{"formula": "rhombohedral In₂CeCsCl₆", "sg": "R3", "xc": "r2SCAN+U", "saturation magnetisation μ_0M_s [T]": 0.031}
{"formula": "triclinic Cd₃Ir₂H₁₂", "sg": "P1", "xc": "r2SCAN", "calculated smallest direct gap including spin–orbit coupling (SOC) [eV]": 3.43}